{"formula": "bare Cu(111) versus amorphous HfO2 with 6.7 OH per nm²", "case": "initial uptake of (cyclopentadienyl)tris(dimethylamido)hafnium after the inhibitor pyridine (100 Pa; a full layer wherever it stays), precursor at 10 Pa", "xc": "transition-state theory on optB88-vdW//r2SCAN+rVV10 (no better than guessing on published processes)", "remark": "r2SCAN+rVV10 missed its lab check on sticking probabilities; first steps on ideal surfaces, not a film's selectivity; one patch of a glass that a learned potential made; this approach missed its lab check on selectivity; uptake on Cu(111) is rough", "log10 of the ratio of the uptake rate on Cu(111) to that on HfO2 at 150 °C": -0.1, "log10 of the ratio of the uptake rate on Cu(111) to that on HfO2 at 250 °C": -0.8, "log10 of the ratio of the uptake rate on Cu(111) to that on HfO2 at 350 °C": -1.6}